First-principles data

ωB97M-V//r2SCAN+rVV10 with a CCSD(T) cluster correction predicts that the etch step (*Si)(*SiH)SiF2 + H2O(g) → (*Si)SiF2(OH) + *SiH2 (H2O breaking the Si-Si chain bond; once the site has reacted with 1 HF) on Si(110) covered by 1 ML H (one per top Si atom) (in-plane supercell area: 1.25 nm2) (remark: not checked against measurements) has an adsorption energy E_ads prior to reaction, with negative values for exothermic adsorption of -0.20 eV and a reaction energy from the separated reactants to the product of -0.12 eV. HSE06-D3(BJ)//r2SCAN+rVV10 predicts that the etch step (*O)GeF3 + HF(g) → *OH + GeF4(g) (HF breaking the last Ge-O back bond; once the site has reacted with 2 HF; Ge in place of the reacting Si atom; the site also has a dative bond to *OH) on α-cristobalite SiO₂(101) at a single-silanol coverage of 4.9 groups/nm² (lateral cell size: 1.63 nm²) (remark: not checked against measurements; the reference surface relaxed to a lower form) has an adsorption energy ΔE_ads of the unreacted species (more negative = more strongly bound) of -0.50 eV, a reaction energy from separated reactants to separated products of 0.27 eV and an energy of reaction for the most favourable site examined, with reactants and products at infinite separation of 0.23 eV. ωB97M-V//r2SCAN+rVV10 with a CCSD(T) cluster correction gives the etch step (*N)2SiF2 + NH3(g) → (*N)SiF2(NH2) + *NH (NH3 breaking the Si-N back bond; once the site has reacted with 1 HF; the site also has a dative bond to *NH2) on β-Si₃N₄(0001) surface with 6.0 NH₂ and 6.0 NH groups per nm² (in-plane supercell area: 1.50 nm2) (remark: not checked against measurements) an adsorption energy E_ads prior to reaction, with negative values for exothermic adsorption of -0.42 eV. RPBE//r2SCAN+rVV10 predicts that the reaction SiCl4(g) → SiCl3* + Cl* (dissociative adsorption; SiCl3 goes to the Ge atom and Cl to the Si atom) at the two atoms of one dimer (bare Si and bare Ge) on otherwise H-covered Si(001)-2×1 (2.36 nm² cell) (remark: not checked against measurements) has an E_ads of the unreacted molecule (negative = bound) of 0.20 eV and a reaction energy relative to the separated reactants of -1.24 eV. ωB97M-V//r2SCAN+rVV10 gives the reaction O-H* + SiH2(NEt2)2 → O-SiH2(NEt2)* + HNEt2 (first ligand exchange) on hydroxylated monoclinic HfO₂(1̄11) with 2.3×10¹⁴ cm⁻² terminal and 2.3×10¹⁴ cm⁻² bridging OH groups (1.31 nm² simulation cell) (remark: not checked against measurements; the reference surface relaxed to a lower form) an E_ads of the unreacted molecule (negative = bound) of -1.36 eV, a reaction energy from separated reactants to separated products of -0.23 eV and an energy of reaction from isolated reactants to isolated products, at the best site identified of -1.62 eV. HSE06-D3(BJ)//r2SCAN+rVV10 with a ωB97M-V cluster correction predicts that the etch step (*Ge)GeF3 + H2O(g) → *GeH + GeF3(OH)(g) (H2O breaking the last Ge-Ge back bond; once the site has reacted with 2 HF) on H-terminated Ge(100)-(2×1) (one H per dimer atom) (lateral cell size: 1.28 nm²) (remark: not checked against measurements) has an adsorption energy ΔE_ads of the unreacted species (more negative = more strongly bound) of -0.31 eV. HSE06-D3(BJ)//r2SCAN+rVV10 predicts that the etch step HBr(g) → Br (on 2 La) + H (on 1 O) (HBr splitting its H-Br bond, starting over La and O) on bare (0001) surface of hexagonal La₂O₃ (in-plane supercell area: 1.20 nm2) (remark: not checked against measurements) has an adsorption energy E_ads prior to reaction, with negative values for exothermic adsorption of -0.39 eV and a reaction energy from the separated reactants to the product of -2.33 eV. rev-vdW-DF2//r2SCAN+rVV10 predicts that the reaction SiF4(g) → SiF3* + F* (dissociative adsorption) at two neighbouring atoms of a step's edge (bare C and bare C) on otherwise H-passivated 4H-SiC(0001) surface with bilayer-high steps (2.62 nm² simulation cell) (remark: not checked against measurements) has an E_ads of the unreacted molecule (negative = bound) of -0.19 eV and a reaction energy relative to the separated reactants of -1.01 eV.